First-principles data

Calculations on monoclinic FeBiO3 (space group Pm) with DFT (PBEsol) (remark: not the ground state) yield an electronic DOS in a window of about ±0.2 eV centered on the Fermi energy of 0.289 states/eV per atom, an electron spin polarization in an energy window around EF of -36.31 % and a largest local magnetic moment (spin contribution) of 3.551 Bohr magnetons. Experimentally, FeBiO3 (R3c) has an ordered moment of 3.75 μB (for Fe).
Calculations on orthorhombic Sn3Si2C3 (space group Fmm2) with DFT (r2SCAN) yield a cell volume per atom of 17.7 Å³/atom.
With DFT (PBEsol), we obtain for orthorhombic Pb2PtCaO6 (space group Cmmm) a formation energy from the elements of -1.32 eV/atom.
With DFT (LDA), we obtain for cubic PdMoTi2 (space group Fm-3m) a cell volume per atom of 14.7 Å³/atom.
With PET-OMat-S (machine-learned potential), we obtain for tetragonal Mo2WZrSi8 (space group P4/mmm) a compression modulus of 180 GPa.
Calculations on rhombohedral AlIn3ScN5 (space group R3m) (+3% [1-100] uniaxial strain, lateral dimensions fixed) with DFT (PBEsol) yield an E_strain of 9.059 meV per atom and a uniaxial stress (+ tensile, − compressive) of 6.679 GPa.
Calculations on rhombohedral ZnGaInO4 (space group R3m) with SevenNet-0 (machine-learned potential) yield a cell volume per atom of 12.2 Å³/atom.
Calculations on orthorhombic ordered Rb0.75K0.25I (space group Cmmm) (biaxially strained by -3% in the (001) plane, cell otherwise fixed) with DFT (PBEsol) (remark: without LO-TO splitting) yield a top zone-centre optical mode of 118 cm⁻¹.
Calculations on hexagonal SnLu4C2Sb (space group P-6m2) with PET-OMat-S (machine-learned potential) yield a cell volume per atom of 20.7 Å³/atom.
Calculations on orthorhombic Zn4SnS5 (space group Imm2) with DFT (PBEsol) (remark: doubtful) yield a mean high-frequency relative permittivity of 7.367 and a zero-frequency electronic refractive index (directional average) of 2.714.
Calculations on Co2Si2Ge (space group P-3m1) (on the lattice of Co2Ga2Ge) with hybrid DFT (HSE06) yield an electronic DOS in a window of about ±0.2 eV centered on the Fermi energy of 0.263 states/eV per atom.
With DFT (PBEsol), we obtain for WNbAl10 (space group P312) (remark: without LO-TO splitting) a top zone-centre optical mode of 394 cm⁻¹.
Calculations on Li3AgI4 (space group I-42m) with DFT (LDA) yield a directional harmonic mean hole mass ⟨1/mh*⟩⁻¹ of 0.732 m₀.
With hybrid DFT (HSE06), we obtain for monoclinic Sn2CdPbTe4 (space group P2/m) (-2.4% [001] uniaxial strain, lateral dimensions fixed) an E_strain of 4.469 meV per atom and a uniaxial stress (+ tensile, − compressive) of -1.889 GPa.
Calculations on tetragonal SnAgY2 (space group P4/mmm) with DFT (PBEsol) yield a Debye temperature (elastic) of 219.2 K.
Calculations on Y2Sc2AlN5 (space group R3m) (+2% uniaxial strain along [1-100]) with PET-OMAD-S+D3(BJ) (machine-learned potential) yield a min. optical phonon freq. at Γ (imag. as negative) of 105.8 cm⁻¹.
With r2SCAN-L, we obtain for hexagonal GaZnCu (space group P-62m) an electronic DOS in a window of about ±0.2 eV centered on the Fermi energy of 0.215 states/eV per atom.
Calculations on orthorhombic Ni5Ta (space group Cmmm) (biaxially strained by -2.25% in the (001) plane, cell otherwise fixed) with EAM (force field) (remark: without LO-TO splitting) yield a top zone-centre optical mode of 326 cm⁻¹.
Calculations on monoclinic Bi5Ti2O12 (space group C2/m) with DFT (LDA) yield an electronic DOS in a window of about ±0.4 eV centered on the Fermi energy of 0.262 states/eV per atom.
With r2SCAN+D4, we obtain for rhombohedral ZnCdBe2Se4 (space group R3m) a mean high-frequency relative permittivity of 6.064, a zero-frequency electronic refractive index (directional average) of 2.463 and a birefringence (ne − no) of 0.078.
With G0W0+BSE, we obtain for Ca2As2O7 (space group C2/m) (on the lattice of Ca2Ta2O7) a lowest direct exciton binding energy of 1.353 eV, an EX (lowest bright state) of 5.078 eV and a n at 589 nm including e–h interaction of 1.684.
Calculations on CaLaRhPt (space group Amm2) with MACE-MPA-0 (machine-learned potential) yield a G_VRH of 25.02 GPa, a VRH-averaged elastic modulus E of 67.12 GPa, an isotropic Poisson ratio (VRH) of 0.342, a polycrystalline longitudinal sound velocity of 3.531 km s⁻¹, a speed of sound (shear waves, polycrystal) of 1.732 km s⁻¹ and a Debye temperature (elastic) of 201.5 K.
With PET-MAD-S 1.6 (machine-learned potential), we obtain for rhombohedral Ga5N2As3 (space group R3m) a cell volume per atom of 17.9 Å³/atom.
Calculations on cubic Kr (space group Pm-3n) with HSE06+D3 yield a cell volume per atom of 58.3 Å³/atom.
With DFT (r2SCAN), we obtain for monoclinic ordered Pt3Si0.5Ge1.5 (space group C2/m) (remark: without LO-TO splitting) a top zone-centre optical mode of 266 cm⁻¹.
With PBEsol+SOC, we obtain for orthorhombic ZnCoLu (space group Imma) (using the ScCoZn cell parameters) an electronic DOS in a window of about ±0.2 eV centered on the Fermi energy of 0.590 states/eV per atom.
Calculations on rhombohedral CdSrAsI (space group R-3m) (biaxially strained by +2% in the (0001) plane, cell otherwise fixed) with rVV10 yield a computed band gap of 0.32 eV.
With DFT (r2SCAN), we obtain for PtTe5 (space group Cmmm) (at 1.5 GPa) an electronic DOS in a window of about ±0.2 eV centered on the Fermi energy of 0.310 states/eV per atom.
With DFT (r2SCAN), we obtain for MgPd2Ag (space group P4/mmm) a cell volume per atom of 15.8 Å³/atom.
Calculations on Sn2SiGe2 (space group R3m) (at 6 GPa) with HISS yield a cell volume per atom of 24.5 Å³/atom.
Calculations on rhombohedral Au (space group R-3m) with vdW-DF3-opt2 yield an electronic DOS in a window of about ±0.2 eV centered on the Fermi energy of 0.293 states/eV per atom and an average electron speed at the Fermi level of 12.86 10⁵ m/s.
With r2SCAN+D3(BJ), we obtain for 1T-SnSSe (+3% [11-20] uniaxial strain, lateral dimensions fixed) a mean nearest-neighbor separation of 2.617 Å, a minimum distance from Sn to its nearest neighbors of 2.587 Å and a longest center-to-vertex distance in the Sn coordination polyhedron of 2.710 Å.